CsRbHgSn (Amm2), neutral Cs vacancy, 32-atom cell / LDA (remark: doubtful) / net spin magnetization integrated over the cell 0.006 μ_B / highest spin magnetic moment among all atomic sites 0.002 μ_B